First-principles data

Within r2SCAN molecular dynamics, the recoil ejection of Ru from the surface of bare Ru(10-10) slab (kick along the outward normal to the Ru atom, which has 10 Ru-Ru bonds to the surface and lies 0.68 Å below the highest atom, 0.92 nm² cell at 0 K, one trajectory after a recoil of 8.884 eV) is found to have a kinetic energy of the Ru along the normal (at 14.19 fs) of 7.85 eV, a kinetic energy of the Ru along the normal (at 26.07 fs) of 7.17 eV, a kinetic energy of the Ru along the normal (at 40.78 fs) of 6.88 eV, a kinetic energy of the Ru along the normal (at 53.41 fs) of 6.20 eV, a kinetic energy of the Ru along the normal (at 69.92 fs) of 4.73 eV and a kinetic energy of the Ru along the normal (at 89.43 fs) of 3.13 eV.